Calculated properties

r2SCAN meta-GGA predicts that the (11-1) surface plane of CrFe2P3 (P2_1/c, #14) has a surface energy of 1.4 J/m².

r2SCAN meta-GGA predicts that the (01-15) surface plane of Nb2VMn3 (R-3m, #166) has a surface energy of 2.5 J/m².